DFT results

amorphous SiO₂ with a surface OH density of 4.1 nm⁻², band of the C-C stretch of CH bonded to two C and Ru (the lower in wavenumber of 2 such; one mode per cell) at the reacting site before the step O-H* + O-Ru(C5H5)* → (O)2Ru* + CpH (earlier: RuCp2 binds at O-H and loses Cp as CpH), 1.5 nm² supercell | DFT-PBEsol (remark: such values missed their lab check in r2SCAN+rVV10; one small patch, and a learned potential made the glass) | ν̃_harm 1107 cm^-1